Q: What does DFT (PBEsol) give for a (11-20) film of CaSi2 (about 8 Å thick, with Sr for the outermost Ca)?
A: The DOS near E_F (about ±0.2 eV) is 0.349 states/eV per atom.